orthorhombic BaMg5Ga2(100) slab (space group Immm, No. 71), 11.2 Å film by HSE12 -> calculated band-gap energy 0.0 eV
hexagonal NbS2 (space group P-6m2, No. 187) by vdW-DF-C09 -> calculated band-gap energy 0.0 eV [expt.: NbS2 (phase not stated): band gap 0 eV (a metal, no gap)]
cubic Ti3Se (space group Pm-3n, No. 223) by DFT-LDA -> calculated band-gap energy 0.0 eV
CoPd2NiGe8 (space group C2) by DFT (PBEsol) -> calculated band-gap energy 0.0 eV
Ca2Ag, (10-10) film, about 7 Å thick, with Mg for the outermost Ca by HSE06 hybrid DFT -> calculated band-gap energy 0.0 eV
trirutile-type Li2GeF6(101) slab, 8.1 Å film by HSE06 hybrid DFT -> calculated band-gap energy 8.9 eV
cubic LiNbRhIn (space group F-43m, No. 216) by DFT-LDA -> calculated band-gap energy 0.5 eV
tetragonal Al2SiTe(110) slab (space group I-42d, No. 122), 6.3 Å film by DFT-LDA -> calculated band-gap energy 0.0 eV
trigonal TaWMo2C4(11-20) slab (space group P3m1, No. 156), 4.4 Å film by HSE06 hybrid DFT -> calculated band-gap energy 0.0 eV
BaMgO2 (space group P4/nmm), (100) surface, 5.9 Å film by HSE06 hybrid DFT -> calculated band-gap energy 3.5 eV
tetragonal Sc5AuAl4(110) slab (space group P4/mmm, No. 123), 4.8 Å film by HSEsol -> calculated band-gap energy 0.0 eV
Nb11Mo (space group Cmmm), (010) surface, 13.8 Å film by HSE06 hybrid DFT -> calculated band-gap energy 0.0 eV